First-principles data

When a nearest-neighbor Mg_Al–S_N pair in AlN (charge +1, spin 1/2, about Cs symmetry, nucleus: N with 3 Al at 1.90 to 1.96 Å and 1 Mg at 2.12 Å, with the most spin) is calculated with DFT-HSE06, the ¹⁴N principal hyperfine coupling constant (smallest in magnitude) is -14.9 MHz, the ¹⁴N A-tensor eigenvalue of intermediate magnitude is -15.0 MHz, the ¹⁴N hyperfine A-tensor eigenvalue with the largest absolute value is 84.1 MHz and the core-polarization contribution to the ¹⁴N isotropic hyperfine coupling constant is -32.9 MHz. We ran DFT-HSE06 on a nearest-neighbor O_N–V_B pair in c-BN (charge -1, spin 1/2, about Cs symmetry, nucleus: N with 3 B at 1.51 to 1.52 Å, with the most spin) and found that its ¹⁴N principal hyperfine coupling constant (smallest in magnitude) is 21.0 MHz, its ¹⁴N A-tensor eigenvalue of intermediate magnitude is 21.1 MHz, its ¹⁴N hyperfine A-tensor eigenvalue with the largest absolute value is 122 MHz and its core-polarization contribution to the ¹⁴N isotropic hyperfine coupling constant is -33.3 MHz. When a nearest-neighbor In_Ga–V_N pair in GaN (charge 0, spin 1/2, about Cs symmetry, nucleus: N with 4 Ga at 1.94 to 1.96 Å, 1.95 Å from the atom with the most spin, mean of 2 alike) is calculated with DFT-HSE06, the ¹⁴N principal hyperfine coupling constant (smallest in magnitude) is 8.63 MHz, the ¹⁴N A-tensor eigenvalue of intermediate magnitude is 8.68 MHz, the ¹⁴N hyperfine A-tensor eigenvalue with the largest absolute value is 11.9 MHz and the core-polarization contribution to the ¹⁴N isotropic hyperfine coupling constant is -0.83 MHz.